DFT results

r²SCAN predicts that lutetium scandium indium nitride (LuSc2InN4) (P4/mmm, tetragonal) has a density of 7.341 g/cm³, a mean distance to the nearest neighbour of 2.309 Å, a lattice constant a of 4.620 Å, a lattice constant c of 4.618 Å and a mean distance from the Lu site to its 6 nearest neighbours of 2.310 Å.

r²SCAN predicts that BaLaSi2Ge2 (P-3m1, trigonal) has a density of 5.343 g/cm³, a mean distance to the nearest neighbour of 2.739 Å, a lattice constant a of 4.177 Å, a lattice constant c of 9.827 Å and a mean distance from the Si site to its 3 nearest neighbours of 2.499 Å.